Simulation summary

We ran DFT-HSE06 on a C atom (bonded to 1 H at 1.10 Å and 3 Si at 1.90 to 2.15 Å; 2.2 Å from the defect's centre; 0.9 Å into the amorphous SiO2 from the interface at the Si face (0001) of 4H-SiC) at an O vacancy (charge +1; spin moment 1 μB; 2.0 Å into the amorphous SiO2 from the interface at the Si face (0001) of 4H-SiC) in a stack of 4H-SiC substrate with its polar faces covered by nitrided SiO$_2$ (remark: one small model of the interface; atoms move off their sites; the carrier is trapped on other atoms nearby) and found that its IAO atomic charge of carbon in the electronic ground state is -0.91 e.